H on P's site in zinc-blende AlP in F-43m (neutral, H relaxed off the site, like an interstitial beside a vacancy) was studied in PBEsol, where its distance from H to Al (the 2 nearest Al among the neighbors of H and of its starting site) equals 1.81 Å, its stretching force constant between H and Al (the 2 nearest Al among the neighbors of H and of its starting site) equals 2.1 eV/Å², its distance from H to P (the 4 nearest P among the neighbors of H and of its starting site) equals 3.11 Å, its stretching force constant between H and P (the 4 nearest P among the neighbors of H and of its starting site) equals 0.9 eV/Å², its distance from H to Al (the 3rd to 4th nearest Al among the neighbors of H and of its starting site) equals 3.15 Å and its stretching force constant between H and Al (the 3rd to 4th nearest Al among the neighbors of H and of its starting site) equals 0.1 eV/Å².